First-principles data

Within r²SCAN+rVV10, Ru$_{2}$Rh$_{4}$In$_{5}$Ga (space group I4mm) is found to have a DOS within ~0.4 eV of E$_{F}$ of 0.371 states/eV per atom.
HfRhCuSi2 (space group F222) was studied in AM05, where its DOS within ~0.4 eV of E$_{F}$ equals 0.417 states/eV per atom.
Sc$_{3}$Co$_{6}$In$_{2}$Ga (space group C2/m) was studied in LDA (VWN), where its DOS within ~0.4 eV of E$_{F}$ equals 0.512 states/eV per atom.
Within vdW-DF2, Mg3Y6Al2In (space group Immm) is found to have a DOS within ~0.4 eV of E$_{F}$ of 0.660 states/eV per atom.
Ru$_{2}$AlSn (space group P4/mmm) was studied in DFT (PBEsol), where its DOS within ~0.4 eV of E$_{F}$ equals 0.506 states/eV per atom, its Hill-averaged shear modulus G$_{H}$ equals 113.0 GPa, its aggregate Young's modulus Y (VRH) equals 288.4 GPa, its maximum zone-centre vibrational frequency of the computational cell equals 285.0 cm⁻¹, its ΔH$_{mix}$ relative to RuAl (Pm$\bar{3}$m) and RuSn (Pm$\bar{3}$m) equals 0.533 meV atom⁻¹ and its ν$_{VRH}$ equals 0.276.
CoCu (space group P6$_{3}$/mmc) was studied in HSE06 hybrid DFT, where its DOS within ~0.4 eV of E$_{F}$ equals 0.343 states/eV per atom, its spin polarization ratio near the Fermi energy equals -32.92 % and its maximum local spin moment equals 2.113 μ_B.
Within r²SCAN+rVV10, GeSi$_{11}$C$_{2}$ (space group R3m) is found to have a DOS within ~0.4 eV of E$_{F}$ of 0.083 states/eV per atom.
Ta$_{3}$W$_{6}$NbMo$_{2}$ (space group Immm) was studied in rVV10, where its DOS within ~0.4 eV of E$_{F}$ equals 0.492 states/eV per atom.
Ca$_{2}$Ag$_{3}$In (space group Cm) was studied in HSE12s, where its DOS within ~0.4 eV of E$_{F}$ equals 0.445 states/eV per atom.
Within DFT-LDA, MgTi$_{5}$Al$_{2}$ (space group Cmmm) is found to have a DOS within ~0.4 eV of E$_{F}$ of 1.028 states/eV per atom and a ΔH$_{mix}$ relative to Ti$_{3}$Al (I4/mmm) and Mg$_{3}$Al (I4/mmm) of 56.14 meV atom⁻¹.
3R-niobium diselenide was studied in r²SCAN+D3(BJ), where its DOS within ~0.4 eV of E$_{F}$ equals 0.716 states/eV per atom.
Within HISS, Y$_{6}$Zn$_{2}$AlIn$_{3}$ (space group I4mm) is found to have a DOS within ~0.4 eV of E$_{F}$ of 0.409 states/eV per atom.
SnGe$_{8}$Pb$_{3}$ (space group Pmm2) (under 1 GPa pressure) was studied in HSE06 hybrid DFT, where its DOS within ~0.4 eV of E$_{F}$ equals 0.114 states/eV per atom.
Within DFT-LDA, MnFe$_{2}$In$_{3}$ (space group Cmmm) is found to have a DOS within ~0.4 eV of E$_{F}$ of 0.859 states/eV per atom and a maximum local spin moment of 3.102 μ_B.
hafnium mononitride (HfN) (space group P6$_{3}$/mmc) was studied in r²SCAN+SOC, where its DOS within ~0.4 eV of E$_{F}$ equals 0.234 states/eV per atom.
Fe$_{4}$Al$_{3}$GaGe$_{4}$ (space group I4mm) was studied in DFT-LDA, where its DOS within ~0.4 eV of E$_{F}$ equals 0.620 states/eV per atom.
Within DFT-LDA, Ta4ZrVN6 (space group P-6) (on the lattice of Ta4NbVN6) is found to have a DOS within ~0.4 eV of E$_{F}$ of 0.161 states/eV per atom.
FeNi$_{5}$Ga$_{2}$ (space group I4/mmm) was studied in r2SCAN meta-GGA, where its DOS within ~0.4 eV of E$_{F}$ equals 0.598 states/eV per atom, its spin polarization ratio near the Fermi energy equals -51.81 %, its maximum zone-centre vibrational frequency of the computational cell equals 302.4 cm⁻¹ and its maximum local spin moment equals 2.866 μ_B.
LaPtSn (space group P$\bar{6}$m2) was studied in HSE06 hybrid DFT, where its DOS within ~0.4 eV of E$_{F}$ equals 0.381 states/eV per atom and its maximum zone-centre vibrational frequency of the computational cell equals 186.7 cm⁻¹.
BaPtTe (space group I41md) was studied in DFT-LDA, where its DOS within ~0.4 eV of E$_{F}$ equals 0.214 states/eV per atom.
Within rVV10, Sr$_{3}$Ca$_{3}$CoCu$_{2}$Al$_{3}$ (space group Cm) (under 2 GPa pressure) is found to have a DOS within ~0.4 eV of E$_{F}$ of 0.892 states/eV per atom.
CaLa$_{2}$Pt$_{3}$ (space group P4/mmm) was studied in r2SCAN meta-GGA, where its DOS within ~0.4 eV of E$_{F}$ equals 0.491 states/eV per atom and its maximum zone-centre vibrational frequency of the computational cell equals 210.3 cm⁻¹.
Within MS0, fluorite-type nickel disilicide is found to have a DOS within ~0.4 eV of E$_{F}$ of 0.273 states/eV per atom.
Within r2SCAN meta-GGA, LaNi (space group P2$_{1}$/m) is found to have a DOS within ~0.4 eV of E$_{F}$ of 0.809 states/eV per atom.
La$_{3}$Tl$_{2}$ (space group Immm) was studied in HSE06 hybrid DFT, where its DOS within ~0.4 eV of E$_{F}$ equals 0.757 states/eV per atom and its maximum zone-centre vibrational frequency of the computational cell equals 118.9 cm⁻¹.
Within r²SCAN+rVV10, Zr$_{6}$CO$_{5}$ (space group P4/mmm) is found to have a DOS within ~0.4 eV of E$_{F}$ of 0.307 states/eV per atom.
Within BEEF-vdW, Ga$_{3}$AlSb$_{2}$PN (space group Pm) is found to have a DOS within ~0.4 eV of E$_{F}$ of 0.128 states/eV per atom and a ΔH$_{mix}$ relative to Ga$_{3}$AlSb$_{3}$N (Pmm2) and Ga$_{3}$AlP$_{3}$N (Pmm2) of 15.11 meV atom⁻¹.
HfScAu$_{8}$Zn$_{2}$ (space group P$\bar{1}$) (under 1.5 GPa pressure) was studied in r2SCAN meta-GGA, where its DOS within ~0.4 eV of E$_{F}$ equals 0.324 states/eV per atom.
Within SOGGA, La$_{2}$Zn$_{3}$Hg$_{3}$Si$_{2}$ (space group C2) is found to have a DOS within ~0.4 eV of E$_{F}$ of 0.278 states/eV per atom and a ΔH$_{mix}$ relative to LaZn$_{3}$Si (I4mm) and LaHg$_{3}$Si (I4mm) of -19.31 meV atom⁻¹.
Within WC, PdAuCuIn (space group F222) is found to have a DOS within ~0.4 eV of E$_{F}$ of 0.344 states/eV per atom.
Within r2SCAN meta-GGA, CuHgAl$_{4}$ (space group P4/mmm) is found to have a DOS within ~0.4 eV of E$_{F}$ of 0.271 states/eV per atom and a maximum zone-centre vibrational frequency of the computational cell of 350.5 cm⁻¹.
CrMo$_{2}$Os$_{6}$Si$_{3}$ (space group Immm) was studied in OFR2, where its DOS within ~0.4 eV of E$_{F}$ equals 0.848 states/eV per atom.